Calculated properties

* hexagonal Na3Bi [P63/mmc]: DFT-LDA (remark: doubtful: it includes the strain energy of another functional's geometry) E_f -0.32 eV atom⁻¹; vs measured: formation enthalpy = -45.5 kcal/mol, or -0.493 eV/atom (hexagonal, 298 K)
* NiTi martensite: PET-OMat-S (machine-learned potential) E_f -0.40 eV atom⁻¹; vs measured: NiTi (phase not stated): formation enthalpy = -15.9 kcal/mol (298 K)